Crystal & Symmetry & Case & Functional & Remark & Result & experiment \\
\hline
Ca2RhAlO6 & C2/m & - & r2SCAN meta-GGA & - & average DOS within approximately ±0.2 eV of the Fermi level 0.312 states/eV per atom; spin polarization near the Fermi level -92.62 %; largest local spin magnetic moment μ$_{spin}$ 0.999 Bohr magnetons & - \\
rhombohedral rubidium bromide & R3m, #160 & - & r2SCAN+D3(BJ)-ATM & - & calculated minimum direct band gap 4.804 eV & RbBr (NaCl structure, Fm-3m): band gap = 7.2 eV \\
hexagonal NiWAs$_2$ & P6$_3$/mmc, #194 & - & r2SCAN meta-GGA & - & average DOS within approximately ±0.2 eV of the Fermi level 0.300 states/eV per atom; isotropic shear modulus μ (Hill approximation) 93.10 GPa; Young's modulus (Voigt–Reuss–Hill average) 236.8 GPa; elastic tensor component C$_{11}$ 262.7 GPa; elastic tensor component C$_{12}$ 110.2 GPa; elastic tensor component C$_{13}$ 130.4 GPa & - \\
monoclinic TiPtGe & P2$_1$/m, #11 & - & r2SCAN meta-GGA & - & D$_{calc}$ 11.23 g cm⁻³; average nearest-neighbor distance ⟨d$_{NN}$⟩ 2.567 angstrom; lattice parameter a 4.044 angstrom; cell parameter along the b axis 3.639 angstrom; unit-cell parameter c 6.441 angstrom; angle between the a and c axes of the conventional cell 100.0 degrees & - \\
hexagonal V$_2$Mn$_3$Au & P6$_3$/mmc, #194 & - & r2SCAN meta-GGA & - & ΔE$_f$ 0.3 eV/atom & - \\
B2 HfRu & Pm$\bar{3}$m, #221 & - & r2SCAN meta-GGA & - & average DOS within approximately ±0.2 eV of the Fermi level 0.182 states/eV per atom; ⟨v$_F$⟩ 7.851 10⁵ m/s; isotropic shear modulus μ (Hill approximation) 109.4 GPa; Young's modulus (Voigt–Reuss–Hill average) 280.0 GPa; elastic tensor component C$_{11}$ 414.7 GPa; elastic tensor component C$_{12}$ 110.4 GPa & - \\
PtBaTl2O4 & I-4m2 & - & MACE-MPA-0 (machine-learned potential) & - & minimum optical phonon frequency ω$_{min}$ at the Γ point (imaginary modes negative) -92.58 cm^-1 & - \\
BaCuO2 & Cmmm & +0.8% uniaxial strain along [010] & r2SCAN meta-GGA & - & ΔE vs. the undeformed cell 0.691 meV/atom; uniaxial stress σ (positive in tension) 1.805 GPa & - \\
monoclinic Sc$_6$AsP$_2$Sb$_3$ & C2/m, #12 & (010)-plane biaxial strain: -1.5% & r2SCAN meta-GGA & - & cell volume per atom 22 Å^3/atom & - \\
GeH3Br & Cmc21 & - & HSE06+D3 & without LO-TO splitting & maximum zone-center phonon frequency (no LO-TO splitting) 2211 cm^-1 & - \\
orthorhombic RbZnAuTe$_2$ & Cmme, #67 & (010)-plane biaxial strain: -1.2% & HSE06 hybrid DFT & - & cell volume per atom 34 Å^3/atom & - \\
tetragonal Ba$_2$PtHgN & P4/mmm, #123 & - & DFT-LDA & - & B$_0$ 68 GPa & - \\